Computed values

crystal & symmetry & method & result \\
\hline
rhombohedral La$_2$YCu$_2$Al$_7$ intermetallic & R$\bar{3}$m & r²SCAN & resistivity times mean free path along worst axis 28.7 ×10⁻¹⁶ Ω m² \\
tetragonal Sc$_2$TiInC (scandium titanium indium carbide) & P4/mmm & r²SCAN & resistivity times mean free path along worst axis 27.3 ×10⁻¹⁶ Ω m² \\
ScHf6N & C2/c & r²SCAN & resistivity times mean free path along worst axis 37.7 ×10⁻¹⁶ Ω m² \\
tetragonal Co$_4$GeLa$_2$Si$_3$ & P4mm & r²SCAN & resistivity times mean free path along worst axis 18.7 ×10⁻¹⁶ Ω m² \\
rhombohedral MgAu$_4$Zn$_2$Al intermetallic & R$\bar{3}$m & r²SCAN & resistivity times mean free path along worst axis 10.7 ×10⁻¹⁶ Ω m² \\
orthorhombic La$_5$CoZn$_2$ intermetallic & Pbam & r²SCAN & resistivity times mean free path along worst axis 39.9 ×10⁻¹⁶ Ω m² \\
tetragonal Rh$_{14}$CuZn intermetallic & P4/mmm & r²SCAN & resistivity times mean free path along worst axis 10.2 ×10⁻¹⁶ Ω m² \\
tetragonal Sr$_2$Pd$_3$GaSn$_4$ intermetallic & P$\bar{4}$m2 & r²SCAN & resistivity times mean free path along worst axis 31.3 ×10⁻¹⁶ Ω m² \\
tetragonal CrNi$_{12}$In$_3$ intermetallic & P4/mmm & r²SCAN & resistivity times mean free path along worst axis 28.8 ×10⁻¹⁶ Ω m²; spin polarisation of current 46 % \\
Zr3IrGa3 & Cmcm & r²SCAN & resistivity times mean free path along worst axis 28.1 ×10⁻¹⁶ Ω m² \\
InSn3 & P21/m & r²SCAN & resistivity times mean free path along worst axis 15.4 ×10⁻¹⁶ Ω m² \\
monoclinic C$_2$OTi$_4$ & C2/m & r²SCAN & resistivity times mean free path along worst axis 29.2 ×10⁻¹⁶ Ω m² \\
monoclinic Ba$_3$Pd$_2$Sn$_4$ intermetallic & C2/m & r²SCAN & resistivity times mean free path along worst axis 165 ×10⁻¹⁶ Ω m² \\
La4RuPd & C2/c & r²SCAN & resistivity times mean free path along worst axis 28.5 ×10⁻¹⁶ Ω m² \\
tetragonal BSiTa$_4$ & P4/mcc & r²SCAN & resistivity times mean free path along worst axis 26.5 ×10⁻¹⁶ Ω m² \\
tetragonal Hf$_2$ZrCo intermetallic & P4/mmm & r²SCAN & resistivity times mean free path along worst axis 13.5 ×10⁻¹⁶ Ω m²; spin polarisation of current -14 % \\
monoclinic TiNb$_6$Rh$_2$ intermetallic & C2/m & r²SCAN & resistivity times mean free path along worst axis 16.0 ×10⁻¹⁶ Ω m² \\
tetragonal YZrAs$_2$ (yttrium zirconium arsenide) & P4/mmm & r²SCAN & resistivity times mean free path along worst axis 16.9 ×10⁻¹⁶ Ω m² \\
hexagonal YZn$_5$ intermetallic & P6/mmm & r²SCAN & resistivity times mean free path along worst axis 14.9 ×10⁻¹⁶ Ω m² \\
monoclinic La$_8$PdZn$_2$ intermetallic & C2/m & r²SCAN & resistivity times mean free path along worst axis 31.7 ×10⁻¹⁶ Ω m² \\
Zn7Al & I4/mmm & r²SCAN & resistivity times mean free path along worst axis 6.57 ×10⁻¹⁶ Ω m² \\
orthorhombic HLuNi$_2$Si & Cmcm & r²SCAN & resistivity times mean free path along worst axis 26.5 ×10⁻¹⁶ Ω m² \\
hexagonal Zr$_3$Ni$_2$AuAl$_3$ intermetallic & P$\bar{6}$2m & r²SCAN & resistivity times mean free path along worst axis 42.4 ×10⁻¹⁶ Ω m² \\
tetragonal Sr$_2$Pt$_4$Sn$_3$Sb (strontium platinum tin antimonide) & P$\bar{4}$m2 & r²SCAN & resistivity times mean free path along worst axis 81.5 ×10⁻¹⁶ Ω m² \\
Chevrel-phase CeMo$_6$Se$_8$ & - & r²SCAN & resistivity times mean free path along worst axis 88.7 ×10⁻¹⁶ Ω m²; spin polarisation of current 10 % \\
orthorhombic Nb$_4$W$_3$Rh intermetallic & Pmmm & r²SCAN & resistivity times mean free path along worst axis 12.0 ×10⁻¹⁶ Ω m² \\
trigonal Pt$_3$Ag$_2$ intermetallic & P$\bar{3}$m1 & r²SCAN & resistivity times mean free path along worst axis 16.6 ×10⁻¹⁶ Ω m² \\
tetragonal Y$_3$MgZn$_2$ intermetallic & P4/mmm & r²SCAN & resistivity times mean free path along worst axis 21.2 ×10⁻¹⁶ Ω m²; spin polarisation of current 5 % \\
monoclinic CLa$_4$N & P2/m & r2SCAN+rVV10 & resistivity times mean free path along worst axis 30.1 ×10⁻¹⁶ Ω m²; spin polarisation of current 0.0 % \\
orthorhombic CCaRu$_2$Si & Cmcm & r²SCAN & resistivity times mean free path along worst axis 20.7 ×10⁻¹⁶ Ω m² \\
Pd9Zn2Sb & P4/mmm & r²SCAN & resistivity times mean free path along worst axis 12.8 ×10⁻¹⁶ Ω m² \\
Pd5AuP & P4/mmm & r²SCAN & resistivity times mean free path along worst axis 19.1 ×10⁻¹⁶ Ω m² \\